Computed values

[DFT-PBEsol] hexagonal cobalt metal (P6_3/mmc), strained along the (10-10) plane normal, no lateral cell relaxation (remark: past the first instability in PBEsol): bond length d of the most stretched Co–Co pair at a tensile strain of 15% = 2.738 Å, bond length d of the most stretched Co–Co pair at a tensile strain of 18% = 2.796 Å, bond length d of the most stretched Co–Co pair at a tensile strain of 21% = 2.853 Å, bond length d of the most stretched Co–Co pair at a tensile strain of 24% = 2.911 Å, bond length d of the most stretched Co–Co pair at a tensile strain of 27% = 2.969 Å, bond length d of the most stretched Co–Co pair at a tensile strain of 30% = 3.027 Å